{"compound": "copper selenophosphate", "space_group": "I-42m", "system": "phosphorus-site germanium, sublattice concentration 1/4", "method": "r²SCAN", "substitution energy E_sub [eV]": -0.86}
{"compound": "Ca2 Ir1 Ni4 Sb3", "space_group": "C222", "system": "antimony-site germanium (4-fold site), sublattice concentration 1/9", "method": "GAM", "remark": "doubtful: it relaxed to a cell whose proportions differ from the given one's by over 8%", "substitution energy E_sub [eV]": 0.13}
{"compound": "Al2 C1 Ta3", "space_group": "P4_132", "system": "carbon-site nitrogen, sublattice concentration 1/4", "method": "HSE", "remark": "doubtful", "substitution energy E_sub [eV]": -1.02}
{"compound": "H-phase Ti2AlN", "system": "nitrogen-site fluorine, sublattice concentration 1/8", "method": "r²SCAN", "substitution energy E_sub [eV]": 1.03}
{"compound": "Ti5PtZn2", "space_group": "C2/m", "system": "Ga substituting for Zn, 1 in 8", "method": "PET-OMAD-S (machine-learned potential)", "substitution energy E_sub [eV]": -0.65}
{"compound": "MgYAu4Zn2", "space_group": "R-3m", "system": "Lu substituting for Y, 1 in 4", "method": "HSE", "substitution energy E_sub [eV]": 0.18}
{"compound": "stannite Cu2ZnGeS4", "space_group": "I-42m", "system": "Mo substituting for Cu, 1 in 10", "method": "optB88-vdW", "remark": "doubtful: it includes the strain energy of another functional's geometry", "substitution energy E_sub [eV]": 1.72}
{"compound": "Ga3 Rh1 Sc3 Si2", "space_group": "P31m", "system": "scandium-site zirconium, sublattice concentration 1/9", "method": "SOGGA", "remark": "doubtful: it includes the strain energy of another functional's geometry", "substitution energy E_sub [eV]": 0.20}
{"compound": "In6N2PAs3", "space_group": "P1", "system": "C substituting for As (site 2 of 3), 1 in 6", "method": "r²SCAN", "substitution energy E_sub [eV]": 3.11}
{"compound": "Re3 S4 Ta1 Te4", "space_group": "R3m", "system": "sulfur-site antimony (next to 3 Re), sublattice concentration 1/16", "method": "mBEEF", "substitution energy E_sub [eV]": 1.57}
{"compound": "Cd5 Hg1 Se1 Te5", "space_group": "P3m1", "system": "mercury-site zinc, sublattice concentration 1/4", "method": "LDA", "remark": "doubtful: it includes the strain energy of another functional's geometry", "substitution energy E_sub [eV]": -0.53}
{"compound": "Co2Al5", "space_group": "P63/mmc", "system": "W substituting for Co (12-fold site), 1 in 8", "method": "r2SCAN+rVV10", "substitution energy E_sub [eV]": 2.07}
{"compound": "Nb4 Si1 Zn1", "space_group": "P4/mcc", "system": "silicon-site aluminum, sublattice concentration 1/4", "method": "GGA-PBEsol", "substitution energy E_sub [eV]": 1.53}
{"compound": "Pb1 Pt5 Si1", "space_group": "P4/mmm", "system": "silicon-site bismuth, sublattice concentration 1/4", "method": "MACE-MPA-0 (machine-learned potential)", "substitution energy E_sub [eV]": 3.59}
{"compound": "infinite-layer CaCuO2", "system": "oxygen-site nitrogen, sublattice concentration 1/16", "method": "LDA", "remark": "doubtful: it includes the strain energy of another functional's geometry", "substitution energy E_sub [eV]": 4.32}
{"compound": "trilead tetraoxide", "space_group": "P4_2/mbc", "system": "lead-site germanium (3-fold site), sublattice concentration 1/12", "method": "TM", "remark": "doubtful: it includes the strain energy of another functional's geometry", "substitution energy E_sub [eV]": -0.07}